Simulation summary

Co5Cu (Pmn21) by PET-OMat-S (machine-learned potential) => energy of formation 0.07 eV per atom
V6Cr2Mo3In (Immm) by HSE06 hybrid DFT => energy of formation 0.12 eV per atom
trigonal HgZn₃Se₄ (mercury zinc selenide) (P3m1) by r2SCAN meta-GGA => energy of formation -0.67 eV per atom
hexagonal In₂SeS (P6̄m2) by rev-vdW-DF2 => energy of formation -0.53 eV per atom
cubic BaSr₃Po₄ (Pm3̄m) by DFT (PBEsol) => energy of formation -1.48 eV per atom
monoclinic Cd₂Ge₂P₃As (C2) by PET-OMat-S+D3(BJ) (machine-learned potential) => energy of formation -0.06 eV per atom
rhombohedral AlB₃N₄ (R3m) by WC (remark: doubtful: it includes the strain energy of another functional's geometry) => energy of formation -1.32 eV per atom
NbAu (Cmme) by DFT (PBEsol) => energy of formation -0.15 eV per atom
orthorhombic intermetallic Sr₂AgZn (Amm2) by r2SCAN meta-GGA => energy of formation -0.25 eV per atom
monoclinic VSn₂S₂Se₄ (Cm), 2D sheet, 1-layer slab by r2SCAN+D3(BJ) (remark: doubtful: it includes the strain energy of another functional's geometry) => energy of formation -0.46 eV per atom
Y2GaTe (Cmcm) by r2SCAN+SOC (remark: doubtful: it includes the strain energy of another functional's geometry) => energy of formation -1.21 eV per atom
orthorhombic intermetallic Mg₇Pt₂Au₂ (Imm2) by optB88-vdW (remark: doubtful: it includes the strain energy of another functional's geometry) => energy of formation -0.67 eV per atom
CdHg4S2Se3 (Imm2) by r2SCAN+D3(BJ) (remark: doubtful: it includes the strain energy of another functional's geometry) => energy of formation -0.34 eV per atom
monoclinic Cs₂Hg₂Br₂ICl₃ (Pm) by r2SCAN meta-GGA => energy of formation -1.30 eV per atom
orthorhombic intermetallic Ir₈Cu₂Al₅Ga (Amm2) by r2SCAN meta-GGA => energy of formation -0.70 eV per atom
monoclinic Sr₂CaLaTe₄ (strontium calcium lanthanum telluride) (P2/m) by PBEsol+D3(BJ) (remark: doubtful: it includes the strain energy of another functional's geometry) => energy of formation -1.63 eV per atom